Simulation summary

WO2I(ads) → WO2(ads) + I(ads) on Si-terminated tetragonal WSi2(112); harmonic transition-state theory on rev-vdW-DF2 (remark: this method missed its lab check on barriers; the surface itself rearranges); common logarithm of the rate constant of the back reaction in s⁻¹ per site, at 300 °C and unit coverages: 11.2
SiH4* → SiH3* + H* on Mo(110) precovered with 10.7 F/nm², 1.12 nm² surface supercell; harmonic transition-state theory on RPBE//rev-vdW-DF2 (remark: the layer rearranges into a higher form than its reference, and a lower one may exist; an adsorbed state may be short-lived; the layer has a lower arrangement that the search missed); common logarithm of the rate constant of the back reaction in s⁻¹ per site, at 300 °C and unit coverages: 2.2